First-principles data

Q: What does r²SCAN give for the (100) surface of YZn2Ga2 in I4/mmm (8.1 Å film)?
A: The work function is 4.20 eV.

Task: estimate the HISS+SOC result for a thin (110)-oriented layer of Au4Si (t ≈ 8 Å, outermost Au atoms replaced with Cd) (remark: doubtful: this k-mesh is coarse for a metal).
Answer: work function 3.67 eV

Task: estimate the r²SCAN result for a HfRhAs(10-10) slab in P-62m (slab thickness = 22.9 Å).
Answer: work function 3.74 eV

Task: estimate the HSE result for a thin (001)-oriented layer of Hf4VC5 (film thickness ~11 Å, {100}-oriented with respect to the parent cubic axes, B in place of the outermost C).
Answer: work function 5.04 eV

Q: What does GGA-PBEsol give for a thin (10-10)-oriented layer of Ni6Zn2Ge (with a thickness of about 12 Å, orientation given in the ordered crystal's own axes)?
A: The work function is 4.92 eV.

Task: estimate the LDA result for a Ta8Sn(110) slab in I4/mmm (slab thickness = 20.8 Å).
Answer: work function 4.64 eV

Task: estimate the rVV10 result for a two-dimensional structure of Ti2Sn2SSe7 in Cm (layer number N = 1) (remark: doubtful).
Answer: work function 5.88 eV

Q: What does r²SCAN give for a NiAgCu2Al6(010) slab in Cm (slab thickness = 4.1 Å)?
A: The work function is 4.61 eV.

Q: What does r²SCAN give for a Sc5ZrAu4(101) slab in P4/mmm (slab thickness = 9.8 Å)?
A: The work function is 3.74 eV.

Q: What does WC give for an alpha-tantalum(001) slab (slab thickness = 14.8 Å)?
A: The work function is 3.86 eV.
As measured, it has a work function of 4.15 eV (single crystal, (001) face).

Task: estimate the r2SCAN+rVV10 result for a heazlewoodite-type trinickel diselenide(10-10) slab (slab thickness = 6.9 Å).
Answer: work function 5.08 eV

Task: estimate the v2-sregTM result for a Sr2Pd2Bi3(100) slab in C2/m (slab thickness = 5.3 Å) (remark: doubtful).
Answer: work function 2.74 eV

Q: What does HSE give for a Hf3PtAl3Ge2(10-10) slab in P-62m (slab thickness = 11.7 Å)?
A: The work function is 3.65 eV.

Q: What does r2SCAN+D3(BJ)-ATM+SOC give for the (10-10) surface of La2PtAs2 in P63/mmc (7.5 Å film)?
A: The work function is 3.09 eV.

Task: estimate the AM05 result for the (101) surface of Sr3Ti2O6 in I4/mmm (11.5 Å film).
Answer: work function 0.95 eV

Q: What does HSE give for a Ni5Ga4Al(110) slab in P4/mmm (slab thickness = 6.1 Å)?
A: The work function is 4.80 eV.

Q: What does optB88-vdW give for a two-dimensional structure of PdBr3 in C2/m (layer number N = 1) (remark: doubtful)?
A: The work function is 5.96 eV.

Q: What does vdW-DF3-opt1 give for the (100) surface of LaCoAl in Pbcm (5.6 Å film)?
A: The work function is 2.39 eV.

Task: estimate the r²SCAN result for a SrPdZnGa2(100) slab in I-4m2 (slab thickness = 4.4 Å).
Answer: work function 3.35 eV

Q: What does HSE give for a Ti4VPd3(110) slab in P4/mmm (slab thickness = 6.1 Å)?
A: The work function is 4.12 eV.

Task: estimate the mBEEF result for the (100) surface of SrGaN in P4/nmm (7.5 Å film).
Answer: work function 2.41 eV

Task: estimate the PBEsol+SOC result for a TaCoNi(100) slab in I4mm (slab thickness = 4.7 Å).
Answer: work function 4.38 eV

Task: estimate the vdW-DF3-opt1 result for the (001) surface of ZrWGe in Pnma (12.4 Å film).
Answer: work function 4.37 eV

Task: estimate the r²SCAN result for a LaRhSn3(100) slab in I4mm (slab thickness = 9.5 Å).
Answer: work function 4.16 eV

Task: estimate the r²SCAN result for a HfNi2As2(11-20) slab in P-3m1 (slab thickness = 7.9 Å).
Answer: work function 4.60 eV

Q: What does r2SCAN+D4 give for the (10-11) surface of Ag2Cu3 in R-3m (4.7 Å film)?
A: The work function is 4.38 eV.

Task: estimate the GGA-PBEsol result for a neutral missing iodine atom (V_I) in a sheet of UNI (supercell of 24 atoms) (remark: doubtful).
Answer: work function 3.74 eV

Q: What does HSE give for a NbNi3(0001) slab in P6_3/mmc (slab thickness = 8.5 Å)?
A: The work function is 4.86 eV.

Task: estimate the HSE result for a PtCu2Al(010) slab in C2/m (slab thickness = 4.2 Å).
Answer: work function 4.19 eV

Q: What does GGA-PBEsol give for a Ti2AgAl3(010) slab in Cmmm (slab thickness = 18.6 Å)?
A: The work function is 4.23 eV.

Task: estimate the HSEsol result for a GdPt2Si2(100) slab in P4/nmm (slab thickness = 6.3 Å).
Answer: work function 4.41 eV

Q: What does GGA-PBEsol give for a (001) slab of lutetium dodecaboride (LuB12) in Fm-3m (slab thickness = 7.4 Å)?
A: The work function is 5.30 eV.
Experimentally, LuB12 (phase not stated) has a work function of 4.3 eV (compact sample, effective value at 1900 K, thermionic emission).